Computed values

| Compound | Space group | System | Method | Remark | Result |
|---|---|---|---|---|---|
| tetragonal ordered Sn0.5Ge0.5O | P4/nmm | +0.8% biaxial strain in the (001) plane | LDA (VWN) | doubtful | directional harmonic mean hole mass ⟨1/m_h*⟩⁻¹ 1.052 m₀ |
| orthorhombic ordered Mg0.2Zn0.8Se0.2Te0.8 | Imm2 | +1.2% uniaxial strain along [001] | DFT-PBE | - | directional harmonic mean hole mass ⟨1/m_h*⟩⁻¹ 0.227 m₀; strain energy E_s 0.476 meV/atom; uniaxial stress σ (positive in tension) 0.450 GPa |
| monoclinic Ga2YSc3N6 | Cm | - | DFT-PBEsol | - | directional harmonic mean hole mass ⟨1/m_h*⟩⁻¹ 0.848 m₀ |
| Cs2PbGeO4 | C2 | - | DFT-PBEsol | doubtful | directional harmonic mean hole mass ⟨1/m_h*⟩⁻¹ 3.650 m₀ |
| monoclinic ordered GeS0.25Se0.5Te0.25 | Pm | - | rev-vdW-DF2 | - | directional harmonic mean hole mass ⟨1/m_h*⟩⁻¹ 0.526 m₀ |
| orthorhombic ordered Cd0.25Zn0.75Se0.125S0.625Te0.25 | Cmm2 | -1% biaxial strain in the (001) plane | PBE+D3 | doubtful | directional harmonic mean hole mass ⟨1/m_h*⟩⁻¹ 0.280 m₀ |
| TaNbO5 | Pm | - | DFT-PBEsol | doubtful | directional harmonic mean hole mass ⟨1/m_h*⟩⁻¹ 2.107 m₀ |
| trigonal ordered Cd0.25Zn0.75Se0.25Te0.75 | P3m1 | at 3 GPa | DFT-PBEsol | doubtful: the gap is so narrow that the bands may be inverted | directional harmonic mean hole mass ⟨1/m_h*⟩⁻¹ 0.213 m₀ |